{"compound": "Cl-covered GaN(101̄0) at a coverage of 8.1 Cl atoms/nm², starting from the clean surface", "system": "reaction 1/2 Cl2(g) → Cl(surface), cell area 0.99 nm²", "method": "HSE06//r²SCAN+rVV10", "remark": "not checked against measurements; a rebuilt layer, which a real surface needn't reach", "mean reaction energy (from zero up to this coverage) [eV]": -1.43, "mean reaction energy (from 6.1 per nm² up to this coverage) [eV]": -1.61}
{"compound": "initially bare Pd(111), after adsorbing 3.8 Cl per nm²", "system": "reaction 1/2 Cl2(g) → Cl(surface), 0.79 nm² cell", "method": "rev-vdW-DF2//r²SCAN+rVV10", "remark": "r2SCAN+rVV10 missed its lab check; its electronic state is in doubt; r2SCAN+rVV10's magnetism here may be an artefact", "mean reaction energy (from zero up to this coverage) [eV]": -1.81, "mean reaction energy (from 1.3 per nm² up to this coverage) [eV]": -1.79}
{"compound": "clean Ag(111) surface after uptake of 6.9 O atoms/nm²", "system": "reaction H2O(g) → O(surface) + H2(g), cell area 0.86 nm²", "method": "rev-vdW-DF2//r²SCAN+rVV10", "remark": "r2SCAN+rVV10 missed its lab check; a rebuilt layer, which a real surface needn't reach", "mean reaction energy (from zero up to this coverage) [eV]": 1.93}
{"compound": "(0001̄) face of 4H-SiC with one H on each top C atom, after adsorbing 4.1 HF units per nm²", "system": "reaction HF(g) → HF(surface, split or whole), cell area 0.98 nm²", "method": "HSE06//r²SCAN+rVV10", "remark": "r2SCAN+rVV10 missed its lab check on metals; a rebuilt layer, which a real surface needn't reach; on the hexagonally stacked one of this polytype's two terraces", "mean reaction energy (from zero up to this coverage) [eV]": -0.98, "mean reaction energy (from 3.1 per nm² up to this coverage) [eV]": -0.64}
{"compound": "clean Ir(100) surface after uptake of 3.4 N atoms/nm²", "system": "reaction N(g) → N(surface), cell area 1.18 nm²", "method": "rev-vdW-DF2//r²SCAN+rVV10", "remark": "r2SCAN+rVV10 missed its lab check; a rebuilt layer, which a real surface needn't reach", "mean reaction energy (from zero up to this coverage) [eV]": -5.44}
{"compound": "reconstructed, initially clean β-Si₃N₄(0001) surface with 9.3 adsorbed Cl atoms per nm²", "system": "reaction HCl(g) → Cl(surface) + 1/2 H2(g), cell area 1.50 nm²", "method": "RPBE//r²SCAN+rVV10", "remark": "not checked against measurements; a rebuilt layer, which a real surface needn't reach; its edge-sharing tetrahedra may be unusually reactive", "mean reaction energy (from zero up to this coverage) [eV]": -0.33}
{"compound": "initially bare InP(110), after adsorbing 10.9 Br per nm²", "system": "reaction HBr(g) → Br(surface) + 1/2 H2(g), 1.47 nm² cell", "method": "RPBE//r²SCAN+rVV10", "remark": "r2SCAN+rVV10 missed its lab check on metals; a rebuilt layer, which a real surface needn't reach", "mean reaction energy (from zero up to this coverage) [eV]": -0.52}